HSE06 on r2SCAN geometries predicts that an O atom (of a hydroxyl; neighbours Ga at 1.92 Å (which has 4 O), In at 2.21 Å (6 O), Zn at 2.29 Å (5 O); H at 0.982 Å; 0.98 Å from the defect) at interstitial H (charge +1; as a hydroxyl; nearest metals Zn at 2.2 Å, Ga at 2.3 Å, In at 2.4 Å, In at 2.6 Å and Zn at 2.7 Å) in amorphous form of InGaZnO<sub>4</sub> (remark: such values missed their lab check; a learned potential made the glass) has a quadrupole coupling C_Q of ¹⁷O of -5.00 MHz and a field-gradient asymmetry η of 0.64.